First-principles data

1. amorphous InGaZnO4 (cooled at 3 K/ps), O atom (bonded to 2 In and 1 Ga; 3.78 Å from the defect) at interstitial H (charge -1; as H on metal; nearest metals Ga at 1.7 Å, Zn at 1.8 Å, Ga at 2.5 Å, In at 2.9 Å and In at 3.2 Å): r2SCAN (remark: not checked against measurements; a learned potential made the glass; usually not the lowest form at this charge; without the cell's charged background, about 0.2 eV higher per unit of positive charge; with the core hole its sign may differ) O 1s binding energy shift without final-state effects, relative to the O average in the defect-free film -0.07 eV, O 1s binding energy shift without final-state effects, relative to the same atom in the absence of the defect -0.26 eV